First-principles data

r2SCAN predicts that orthorhombic AgTeO2(NO3) (space group Pbcn) has a NN N–O separation of 1.25 Å, a NN Te–O separation of 1.93 Å and a NN Ag–O separation of 2.33 Å.
r2SCAN predicts that trigonal MnRh3Ga2 (space group P-3m1) has a NN Rh–Ga separation of 2.56 Å and a NN Mn–Rh separation of 2.61 Å.
r2SCAN predicts that hexagonal KSrBe2(BO3)2F (space group P63/m) has a NN B–O separation of 1.37 Å, a NN Be–O separation of 1.60 Å, a NN Be–F separation of 1.68 Å, a NN Sr–O separation of 2.53 Å and a NN K–F separation of 2.76 Å.
r2SCAN predicts that HfCuSiAs (space group P4/nmm) has a NN Cu–As separation of 2.50 Å, a shortest Si–Si distance of 2.56 Å and a NN Hf–As separation of 2.75 Å.